Calculated properties

Q: What does HSE06 give for a native oxygen interstitial neighboring a tungsten-on-hafnium substitution in ordered Hf0.5Zr0.5O2 (Pc, monoclinic) (polar orthorhombic phase, Hf and Zr in alternate (001) planes, charge +1, spin 1/2, about C1 symmetry, nucleus: Hf with 7 O at 2.02 to 2.25 Å, 3.14 Å from the atom with the most spin) (remark: this charge is never the stable one)?
A: The net spin within the atom's Voronoi cell is -0.004 electrons and the d contribution to the site's PAW-sphere spin magnetisation is -0.004 electrons.

Q: What does LAK on r2SCAN geometries give for an O atom (bonded to 3 Zn; 3.50 Å from the defect) at an O vacancy with one H 2.9 Å away (charge -1; as H on metal; the missing O was bonded to 4 Zn; the metals nearest to the vacant site are Zn at 1.1 Å, Zn at 1.6 Å, Zn at 2.2 Å, Zn at 3.2 Å and Zn at 3.3 Å) in amorphous indium gallium zinc oxide with an atomic ratio of In:Ga:Zn = 1:1:4 (remark: such values missed their lab check; a learned potential made the glass; metals trap two of the electrons, and in HSE06 such forms are almost never as stable as charge +1; includes a lasting rearrangement of the glass)?
A: The ¹⁷O quadrupolar coupling constant C_Q is 4.00 MHz.